[r2SCAN+rVV10 shifted to the HSE06 gap] orthorhombic CsAlGeSe3 (space group #63): direct-transition absorption onset at α = 10 × 10⁴ cm⁻¹ = 2.03 eV, optical absorption coefficient for vertical transitions at a wavelength of 589 nm = 14 per μm
[r2SCAN+rVV10 shifted to the HSE06 gap] monoclinic KCuAsCl6 (space group #5): direct-transition absorption onset at α = 10 × 10⁴ cm⁻¹ = 4.83 eV
[r2SCAN shifted to the HSE06 gap] K2MgPu3O12 (space group P-1): direct-transition absorption onset at α = 10 × 10⁴ cm⁻¹ = 3.66 eV
[r2SCAN shifted to the HSE06 gap] orthorhombic Cs3AgSi4 (space group #59): direct-transition absorption onset at α = 10 × 10⁴ cm⁻¹ = 2.24 eV, optical absorption coefficient for vertical transitions at a wavelength of 589 nm = 8.8 per μm
[r2SCAN+rVV10 shifted to the HSE06 gap] cubic Rb2LiYbCl6 (space group #225): direct-transition absorption onset at α = 10 × 10⁴ cm⁻¹ = 9.02 eV
[r2SCAN+rVV10 shifted to the HSE06 gap] monoclinic PtP2Br8 (space group #12): direct-transition absorption onset at α = 10 × 10⁴ cm⁻¹ = 3.71 eV
[r2SCAN+U shifted to the HSE06 gap] monoclinic Cs2BaCo2O6 (space group #12): direct-transition absorption onset at α = 10 × 10⁴ cm⁻¹ = 3.93 eV
[r2SCAN shifted to the HSE06 gap] tetragonal La2Ce2O5Se2 (space group #139): direct-transition absorption onset at α = 10 × 10⁴ cm⁻¹ = 2.31 eV, optical absorption coefficient for vertical transitions at a wavelength of 589 nm = 9.6 per μm